| Formula | System | Theory | Remark | Reaction energy E_r for occupying the vacant O site from ½F₂ (charge state going from 0 to +1, electron chemical potential at the CBM, negative if downhill) [eV] | Reaction energy E_r for occupying the vacant O site from ½F₂ (charge state going from +2 to +1, electron chemical potential at the CBM, negative if downhill) [eV] |
|---|---|---|---|---|---|
| amorphous InGaZnO₄ with one O atom replaced by F | at an O site originally bonded to Ga at 1.92 Å, Zn at 2.00 Å, Ga at 2.11 Å, In at 2.25 Å | r2SCAN meta-GGA | a learned potential made the glass; not checked against measurements; one site in one model | -5.52 | -4.72 |